| formula | symmetry | method | net spin moment [μB per atom] |
|---|---|---|---|
| BeGa₂S₄ | I4̄2m | DFT-r2SCAN | 0.00 |